{"formula": "monoclinic Ag5CuSn2", "sg": "No. 6", "case": "point defect Cd_Sn (site 4 of 4), x_Cd = 25%", "xc": "r²SCAN+D3(BJ)", "density of states within about 0.4 eV of the Fermi energy [states/eV per atom]": 0.282}